{"compound": "monoclinic Ca2TiSn2O8", "space_group": "No. 12", "method": "r2SCAN+rVV10", "volume per atom [Å³ per atom]": 13.2}